Computed values

Calculations on Sr₆Li₂SbAsO₁₂ (R-3, No. 148) with PBEsol+D3 (remark: doubtful: it includes the strain energy of another functional's geometry) yield an energy relative to the composition-weighted average of LiSr₃SbO₆ and LiSr₃AsO₆ in their R-3c forms of 1.872 meV per atom.